We ran HSE12s on Zr$_{4}$HfSiN$_{2}$ (P$\bar{6}$m2) and found that its calculated bandgap is 0.00 eV. When Ba2PbTe3 (P-3m1) is calculated with HSE06 hybrid DFT, the calculated bandgap is 2.30 eV. We ran HSE06 hybrid DFT on ordered Ti$_{5}$Ta$_{0.5}$Nb$_{0.5}$ (C2/m) (biaxially strained by +1.2% in the (001) plane) and found that its calculated bandgap is 0.00 eV. We ran HSEsol on lanthanum orthoarsenate (LaAsO$_{4}$) (I4$_{1}$/amd) and found that its calculated bandgap is 5.95 eV. As measured, NbN (phase not stated) has a band gap of 0 eV (a metal, no gap). We ran HISS+SOC on delta′-niobium(III) nitride and found that its calculated bandgap is 0.00 eV. We ran PBEsol+DMFT on Ag$_{2}$CoSnS$_{4}$ (I$\bar{4}$) and found that its calculated bandgap is 0.86 eV. We ran GGA-PBEsol on NbFeIrNi (Pmmm) (-3% biaxial strain in the (001) plane) and found that its calculated bandgap is 0.00 eV. We ran LC-ωPBE on Cd$_{4}$SSe$_{2}$Te (Amm2) (4 GPa) and found that its calculated bandgap is 5.76 eV.